{"compound": "orthorhombic Ti3Nb3Si4", "space_group": "Amm2, No. 38", "method": "PBEsol", "minimum optical phonon frequency ω_min at the Γ point (imaginary modes negative) [cm^-1]": 119.3, "electron-phonon mass enhancement parameter λ": 0.279, "electronic mean free path at T = 300 K [nm]": 9.144}
{"compound": "trigonal Pb2SnSe2Te", "space_group": "P-3m1, No. 164", "system": "(10-10)-plane biaxial strain: +3%", "method": "SevenNet-0 (machine-learned potential)", "minimum optical phonon frequency ω_min at the Γ point (imaginary modes negative) [cm^-1]": -52.42}
{"compound": "tetragonal ScYN2", "space_group": "P4mm, No. 99", "method": "PBEsol", "minimum optical phonon frequency ω_min at the Γ point (imaginary modes negative) [cm^-1]": 71.86}
{"compound": "chalcopyrite CuAlS2", "system": "+1% uniaxial strain parallel to [001]", "measured": "unstrained CuAlS2 (chalcopyrite, I-42d): refractive index = 2.4", "method": "PBEsol", "minimum optical phonon frequency ω_min at the Γ point (imaginary modes negative) [cm^-1]": 81.73, "⟨ε∞⟩": 6.917, "zero-frequency electronic refractive index (directional average)": 2.630, "Δn (ne − no)": 0.001}
{"compound": "monoclinic Ca5B3O9F", "space_group": "Cm, No. 8", "system": "[010] axis strained by +1.5%, remaining dimensions unchanged", "method": "r2SCAN", "minimum optical phonon frequency ω_min at the Γ point (imaginary modes negative) [cm^-1]": 42.17, "⟨ε∞⟩": 2.774, "zero-frequency electronic refractive index (directional average)": 1.666}
{"compound": "tetragonal LaRh2B2C", "space_group": "I4/mmm, No. 139", "method": "MACE-MPA-0 (machine-learned potential)", "minimum optical phonon frequency ω_min at the Γ point (imaginary modes negative) [cm^-1]": 91.66}
{"compound": "orthorhombic Sr3Zn4", "space_group": "Immm, No. 71", "method": "PET-OMAD-S (machine-learned potential)", "minimum optical phonon frequency ω_min at the Γ point (imaginary modes negative) [cm^-1]": 59.37}
{"compound": "orthorhombic Ba4Pd4Te3Se", "space_group": "Imm2, No. 44", "system": "(010)-plane biaxial strain: +1%", "method": "PET-OMat-S (machine-learned potential)", "minimum optical phonon frequency ω_min at the Γ point (imaginary modes negative) [cm^-1]": 46.05}
{"compound": "triclinic Ba2LaRuO6", "space_group": "P-1, No. 2", "system": "(100)-plane biaxial strain: +1%", "method": "HSE06", "remark": "not the ground state", "minimum optical phonon frequency ω_min at the Γ point (imaginary modes negative) [cm^-1]": 47.75}
{"compound": "monoclinic Mg4SeTe3", "space_group": "Pm, No. 6", "method": "PBEsol", "minimum optical phonon frequency ω_min at the Γ point (imaginary modes negative) [cm^-1]": 37.63}
{"compound": "orthorhombic TaNi5", "space_group": "Cmmm, No. 65", "system": "under biaxial strain of -2.25% in the (001) plane, other dimensions fixed", "method": "EAM (force field)", "minimum optical phonon frequency ω_min at the Γ point (imaginary modes negative) [cm^-1]": 151.1}
{"compound": "rhombohedral Na2BaSnCl6", "space_group": "R3, No. 146", "method": "PBEsol", "minimum optical phonon frequency ω_min at the Γ point (imaginary modes negative) [cm^-1]": 59.28, "⟨ε∞⟩": 3.190, "zero-frequency electronic refractive index (directional average)": 1.786, "Δn (ne − no)": -0.021}